## WMoTe2S2 (P3m1)
rVV10 results
energy of mixing from WMoTe4 and WMoS4 in the P-6m2 structure: 54.72 meV/atom